DFT results

the reaction Ru(C6H6)(chd)* → Ru(C6H6)* + chd* on Al-terminated RuAl(100) (chd: 1,3-cyclohexadiene) was studied in harmonic transition-state theory on RPBE//rev-vdW-DF2 (remark: a lower path, on which other bonds change too, may exist; a much lower path may exist; no saddle, and the path may rise further; the reactant is unbound in this method, so this means little), where its log₁₀ of the forward rate constant k_f (s⁻¹) at 200 °C equals -26.3, its log₁₀ of the forward rate constant k_f (s⁻¹) at 300 °C equals -19.5 and its log₁₀ of the forward rate constant k_f (s⁻¹) at 400 °C equals -14.8. Within DFT (r2SCAN), w-Al0.67Sc0.33N:(Mg,O) with Mg substituting 8.33% of cations and O substituting 8.33% of anions (cell and ions relaxed to zero stress, one Al28Sc16Mg4N44O4 SQS cell, single ferroelectric domain) (remark: not checked against measurements) is found to have a piezoelectric stress coefficient e33 of 2.82 C/m2, a piezoelectric stress coefficient e31 of -0.80 C/m2, a piezoelectric stress coefficient e15 of -0.22 C/m2 and a piezoelectric stress constant e31,f of a clamped thin film of -2.80 C/m2. Within DFT (PBEsol), the Sn solute atom at the (0001) surface of elemental ruthenium (space group P63/mmc, No. 194) (non-reconstructed (01-19) vicinal with terraces of mean width 10.5 Å bounded alternately by A and B steps, Sn dopant on Ru sites in the edge row of the close-packed A step (square-faceted riser), line density 1 per 8.1 Å of step) (remark: converged only to about 0.04 eV) is found to have a work function change relative to the clean surface of 0.00 eV. Within r²SCAN with semicore states, an In atom (bonded to 6 O at 2.11 to 2.29 Å) in amorphous oxide of In and Ga in the atomic ratio 1:1 (defect-free, melt-quenched sample 4) (remark: such values missed their lab check, which had only other elements; a learned potential made the glass; the sign means little, as η is near 1) is found to have a C_Q (e²qQ/h) of ¹¹⁵In of 194 MHz. gaseous Co(CO)2(NO)(OH2) (name: aquadicarbonyl(nitrosyl)cobalt) was studied in ωB97M-V//ωB97X-D3(BJ) (remark: spin-contaminated; not a one-electron transition, so may not be a spectrum's first strong band), where its anion total energy change from the neutral's equilibrium geometry to its own (a weakly bound complex of fragments) equals -1.18 eV. Si substituting for Co at the coincidence interface of Si-terminated CoSi2(111) with Ta-terminated WC-type TaN(0001) (Γ = 1/0.86 nm⁻² (antisite atoms), 7:12 surface-cell registry, azimuthal rotation 10.9°, TaN strained -2.2% and -2.2%) was studied in RPBE (remark: the same calculation in r2SCAN missed its lab check; an idealized interface, with no sites tried inside the TaN; the conductor would break within itself first), where its ΔW_sep per antisite (Rice–Wang), antisite on the TaN fracture surface, negative if embrittling equals -0.04 eV. Within r²SCAN+rVV10, the band of the symmetric C-H stretch of CH3 bonded to Si (3 modes per cell) at the reacting site after the step O-H* + SiMe3(NMe2) → O-SiMe3* + HNMe2 on amorphous Al2O3 slab bearing 7.2 OH per square nanometer of surface (computational cell 1.1 nm² in area) (remark: one small patch, and a learned potential made the glass; the product may have lower forms) is found to have a mean bond distance of the stretching bonds of 1.095 angstrom and an interatomic force constant along the bond axis, from the Cartesian Hessian of 29.8 eV/Å². HfCl4 adsorbed on a full inhibitor layer of acetylacetone (enol) (bound by Hacac + OH* → C5H7O2* + H2O; 2.5 per nm²) on disordered RuO2 layer on Ru(0001), with 3.8 OH per nm² (a model of ruthenium's native oxide) (1.57 nm² of surface per supercell) was studied in r²SCAN+rVV10 (remark: one patch of a glass that a learned potential made), where its minimum Cl(molecule)–Ru(surface) distance equals 2.40 angstrom, its minimum Hf(molecule)–O(surface) distance equals 2.11 angstrom, its height of the precursor Hf atom above the topmost heavy atom of the undisturbed layer equals -2.9 angstrom and its net Bader charge of the adsorbed molecule equals 0.09 e. The (335) surface of nickel disilicide (structure: fluorite (C1), reconstruction: none, vicinal to: (111), terrace termination: full Si-Ni-Si layer, edge termination: third lowest in PBEsol energy at mid-range μ, least coordinated atom: Ni (CN 4), Si deficiency relative to bulk and terraces: 1 per period) was studied in RPBE on rescaled PBEsol geometries (remark: not checked against measurements), where its surface energy σ (chemical potentials midway between the pure elements' limits) equals 1.1 J/m^2. an O vacancy near the interface of monoclinic HfO2(001) on amorphous SiO2 (3.5 Å into the monoclinic HfO2 from interface 2, at a site bonded to 3 Hf) was studied in HISS (remark: one site in one model; the defect moves or rebonds away from this site; a nearby site is lower; a lower state of another sort isn't counted; the same calculation in HSE06 missed its lab check), where its Fermi level above the monoclinic HfO2 VBM at which charge states +2 and +1 have equal formation energy equals 4.68 eV. Within r²SCAN with semicore states, an O atom (bonded to 2 In and 1 Ga at 1.83 to 2.17 Å) (the lower in coupling of 2 such) in amorphous oxide of In and Ga in the atomic ratio 3:1 (defect-free, melt-quenched sample 2) (remark: such values missed their lab check; a learned potential made the glass) is found to have a ¹⁷O C_Q of 4.61 MHz. an adlayer of NO on Si-terminated tetragonal MoSi2(112) (1.24 nm² cell) was studied in rev-vdW-DF2 (remark: not checked against measurements), where its adsorption energy per adsorbate averaged over the adlayer, 0.8 per square nanometre, negative if bound equals -2.53 eV. the reaction Ir(Me-amd)(CO)2* + O* → Ir(CH3NC(CH3)NCH2)(CO)2* + OH* on Ir(111) (Me-amd: N,N'-dimethylacetamidinate) was studied in rev-vdW-DF2 (remark: this method missed its lab check), where its energy barrier measured from the isolated adsorbed reactants equals 1.26 eV. AlMe2Cl adsorbed on bare rutile GeO2(110) (coverage 0.93 per nm², reacted: split into AlCH3Cl (on O) and CH3 (on Ge), 1 Al-C bond opened) was studied in r²SCAN+rVV10 (remark: not checked against measurements; depends on the slab's thickness; counts from the monomer, though the vapour can be largely dimers; other products may be lower), where its adsorption energy with surface reaction, referenced to the gas-phase molecule (exothermic negative) equals -3.75 eV. Within PBE0-D3(BJ)//ωB97X-D3(BJ), an intermediate of the gas-phase reaction Si(OCH3)3(CH2CH2CH3) + Si(NH2)4 → Si(NH2)(OCH3)2(CH2CH2CH3) + Si(NH2)3(OCH3) (singlet, with both the old and the new bonds; second reactant: a molecular model of an amino group; surface modeled: silicon nitride) (remark: not checked against measurements) is found to have an enthalpy change from the free reactants at 298 K of 41.6 kJ mol⁻¹. Within r²SCAN + Boltzmann transport with a constant mean free path, Au5Sn (space group R32, No. 155) (structure optimized with r2SCAN) (remark: this method missed its lab check; the mean Hall coefficient's sign depends on the scattering that is assumed; the bands' parts of the mean Hall coefficient nearly cancel, so unequal scattering could change even its sign) is found to have a weak-field ordinary Hall coefficient at 295 K with the magnetic field along the a axis of 0.674 ×10⁻¹⁰ m³/C, an ordinary weak-field Hall coefficient at 295 K with the field along the c axis (negative for electron-like carriers) of -0.097 ×10⁻¹⁰ m³/C and a 295 K ordinary Hall coeff. (low field, avg. over directions, − for electrons, + for holes) of 0.417 ×10⁻¹⁰ m³/C.